CaTiN2 (P4/nmm); r²SCAN; electron effective mass mn* (density of states): 1.1 m₀; conduction band effective density of states Nc at 300 K: 3e+19 cm^-3; E_CB2 − E_CB1: 1.74 eV; effective mass (holes): 0.58 m₀; hole DOS mass mdh: 1.2 m₀; effective density of states at the valence band edge at 300 K: 3.4e+19 cm^-3
Ca3Rh8In (R3m); r²SCAN; reflectivity (450 nm): 64 %; reflectivity (550 nm): 66 %; reflectivity (633 nm): 69 %; reflectivity (650 nm): 69 %